Calculated properties

Task: estimate the a hydrogen-like model (on r2SCAN's band mass) result for interstitial H in AgCuHgSnTe4 [I-4] (remark: a hydrogen-like estimate).
Answer: donor transition level below the conduction band minimum 0.01 eV and trap depth of the deepest defect level, relative to the nearest band edge 0.01 eV

Q: What does r2SCAN, against HSE06's band edges give for Fᵢ in δ-tungsten trioxide?
A: The donor transition level below the conduction band minimum is 1.68 eV, the acceptor energy level E_A measured from the top of the valence band is 1.30 eV and the trap depth of the deepest defect level, relative to the nearest band edge is 1.30 eV.

Task: estimate the a hydrogen-like model (on r2SCAN+rVV10's band mass) result for interstitial Ag in CdIn4As4S [R3m] (remark: a hydrogen-like estimate).
Answer: donor transition level below the conduction band minimum 0.00 eV and trap depth of the deepest defect level, relative to the nearest band edge 0.00 eV

Task: estimate the r2SCAN, against HSE06's band edges result for Si_P in InAl₃P₄ [P4̄3m].
Answer: donor transition level below the conduction band minimum 2.22 eV, acceptor energy level E_A measured from the top of the valence band 0.77 eV and trap depth of the deepest defect level, relative to the nearest band edge 0.77 eV

Q: What does a hydrogen-like model (on r2SCAN's band mass) give for Agᵢ in Cd₄Se₃S [Pmn2₁] (remark: a hydrogen-like estimate)?
A: The donor transition level below the conduction band minimum is 0.02 eV and the trap depth of the deepest defect level, relative to the nearest band edge is 0.02 eV.

Task: estimate the r2SCAN, against HSE06's band edges result for Fᵢ in SrCa₃Ti₄O₁₂ [Pm].
Answer: donor transition level below the conduction band minimum 1.57 eV, trap depth of the deepest defect level, relative to the nearest band edge 1.57 eV and acceptor energy level E_A measured from the top of the valence band 2.29 eV

Q: What does r2SCAN, against HSE06's band edges give for Niᵢ in Ga₇AlO₁₂ [P1̄]?
A: The donor transition level below the conduction band minimum is 0.93 eV and the trap depth of the deepest defect level, relative to the nearest band edge is 1.95 eV.

Q: What does a hydrogen-like model (on r2SCAN's band mass) give for Hᵢ in Y₄C₇ [P2₁/c] (remark: a hydrogen-like estimate)?
A: The donor transition level below the conduction band minimum is 0.00 eV and the trap depth of the deepest defect level, relative to the nearest band edge is 0.00 eV.

Q: What does r2SCAN, against HSE06's band edges give for Fe_Bi in orthorhombic strontium bismuth tantalate [Cmc2₁]?
A: The donor transition level below the conduction band minimum is 2.67 eV, the acceptor energy level E_A measured from the top of the valence band is 2.85 eV and the trap depth of the deepest defect level, relative to the nearest band edge is 1.08 eV.

Task: estimate the r2SCAN, against HSE06's band edges result for Clᵢ in FeGeSi₃₀ [P1].
Answer: donor transition level below the conduction band minimum 0.76 eV and trap depth of the deepest defect level, relative to the nearest band edge 0.47 eV

Task: estimate the r2SCAN, against HSE06's band edges result for Ti_Bi in bismuth metasilicate (Bi₂SiO₅) [Cmc2₁].
Answer: donor transition level below the conduction band minimum 0.86 eV, acceptor energy level E_A measured from the top of the valence band 3.98 eV and trap depth of the deepest defect level, relative to the nearest band edge 0.86 eV

Task: estimate the r2SCAN, against HSE06's band edges result for Niᵢ in alpha-zinc molybdate.
Answer: donor transition level below the conduction band minimum 1.16 eV and trap depth of the deepest defect level, relative to the nearest band edge 2.50 eV

Q: What does r2SCAN, against HSE06's band edges give for Pb_Bi in Bi₂₄V₂O₄₁ [P222]?
A: The donor transition level below the conduction band minimum is 1.75 eV, the trap depth of the deepest defect level, relative to the nearest band edge is 1.05 eV and the dopant acceptor ionization energy E_A − E_V is 1.05 eV.

Task: estimate the r2SCAN, against HSE06's band edges result for Be_Al in Al₂HfO₅ [Cmcm].
Answer: donor transition level below the conduction band minimum 5.25 eV, acceptor energy level E_A measured from the top of the valence band 1.56 eV and trap depth of the deepest defect level, relative to the nearest band edge 1.56 eV

Q: What does r2SCAN, against HSE06's band edges give for Feᵢ in β-silicon triboride?
A: The donor transition level below the conduction band minimum is 0.45 eV and the trap depth of the deepest defect level, relative to the nearest band edge is 0.63 eV.

Q: What does a hydrogen-like model (on r2SCAN's band mass) give for Fᵢ in palladium diselenide (PdSe₂) [C2/c] (remark: a hydrogen-like estimate)?
A: The donor transition level below the conduction band minimum is 0.01 eV and the trap depth of the deepest defect level, relative to the nearest band edge is 0.01 eV.

Q: What does r2SCAN, against HSE06's band edges give for Bi_Ge in chalcopyrite magnesium germanium arsenide?
A: The donor transition level below the conduction band minimum is 0.74 eV, the acceptor energy level E_A measured from the top of the valence band is 1.26 eV and the trap depth of the deepest defect level, relative to the nearest band edge is 0.74 eV.

Q: What does r2SCAN, against HSE06's band edges give for interstitial H in Ba2Y2O5 [C2/m]?
A: The donor transition level below the conduction band minimum is 1.35 eV, the trap depth of the deepest defect level, relative to the nearest band edge is 1.35 eV, the acceptor energy level E_A measured from the top of the valence band is 3.00 eV and the defect formation energy of the +1 hydrogen interstitial at the valence band edge with respect to gaseous H₂ is -1.67 eV.

Q: What does r2SCAN, against HSE06's band edges give for S vacancy in IrSbS [Pca21]?
A: The donor transition level below the conduction band minimum is 1.24 eV and the trap depth of the deepest defect level, relative to the nearest band edge is 0.58 eV.

Task: estimate the r2SCAN, against HSE06's band edges result for Brᵢ in eulytine (bismuth orthosilicate).
Answer: donor transition level below the conduction band minimum 3.97 eV, acceptor energy level E_A measured from the top of the valence band 1.36 eV and trap depth of the deepest defect level, relative to the nearest band edge 1.36 eV

Q: What does r2SCAN+rVV10, against HSE06's band edges give for Nb on Sn's site in MgZnSn2As4 [I-4]?
A: The donor transition level below the conduction band minimum is 0.50 eV and the trap depth of the deepest defect level, relative to the nearest band edge is 0.48 eV.

Q: What does r2SCAN+rVV10, against HSE06's band edges give for Ni_Al in InAl₃Sb₄ [P4̄3m]?
A: The donor transition level below the conduction band minimum is 1.35 eV, the acceptor energy level E_A measured from the top of the valence band is 0.39 eV and the trap depth of the deepest defect level, relative to the nearest band edge is 0.39 eV.

Task: estimate the r2SCAN, against HSE06's band edges result for Pb_Bi in Bi₃ScO₆ [R3̄].
Answer: donor transition level below the conduction band minimum 2.42 eV, trap depth of the deepest defect level, relative to the nearest band edge 1.04 eV and dopant acceptor ionization energy E_A − E_V 1.04 eV

Task: estimate the r2SCAN+rVV10, against HSE06's band edges result for C on S's site in HgCd2S3 [Cc].
Answer: donor transition level below the conduction band minimum 0.70 eV, acceptor energy level E_A measured from the top of the valence band 0.82 eV, trap depth of the deepest defect level, relative to the nearest band edge 0.70 eV, defect PL peak position 0.00 eV and classical carrier capture barrier ΔE_b 0.07 eV